r2SCAN+rVV10 predicts that the ligand transfer F* + SiCl2(CH3)2 → Cl* + SiFCl(CH3)2, which hands Cl to a top Al atom (originally bonded to 4 F and 2 O) on glassy AlOF (1.39 nm² supercell) (remark: one site of one small amorphous model; the starting site has a lower form) has a Cl-Al separation at the saddle point (bond formed in the reaction) of 2.78 Å, a Si-F separation at the saddle point (bond formed in the reaction) of 1.94 Å, a Si-Cl separation at the saddle point (bond broken in the reaction) of 2.44 Å, a F-Al distance at the transition state, a bond that the reaction breaks, shorter of two of 1.89 Å, a F-Al interatomic distance at the saddle point, longer of two bonds the reaction breaks of 3.58 Å and a lower bound on the barrier's imaginary frequency along the reaction coordinate at the transition state of 103 cm⁻¹.